Au3CuS2 [#15] was studied in DD-r2SCANH with spin-orbit coupling, where its difference between the lowest direct and fundamental band gaps (E_dir − E_g) in DD-r2SCANH equals 0.10 eV. elpasolite cesium silver bismuth bromide was studied in DD-r2SCANH with spin-orbit coupling, where its difference between the lowest direct and fundamental band gaps (E_dir − E_g) in DD-r2SCANH equals 0.59 eV. Within DD-r2SCANH with spin-orbit coupling, potassium hexafluoroantimonate (KSbF6) [#132] is found to have a difference between the lowest direct and fundamental band gaps (E_dir − E_g) in DD-r2SCANH of 0.00 eV. LuO4Tl2Y [#156] was studied in DD-r2SCANH with spin-orbit coupling, where its difference between the lowest direct and fundamental band gaps (E_dir − E_g) in DD-r2SCANH equals 0.11 eV.